AlY in Pm-3m, #221 by DFT (r2SCAN) => mean interband ε″ (800–2500 nm) 19
Hf2Mn3Al in R-3m by DFT (r2SCAN) => density of states at the Fermi energy including spin-orbit interaction 0.78 per eV per atom, cohesive energy with SOC 4.50 eV atom⁻¹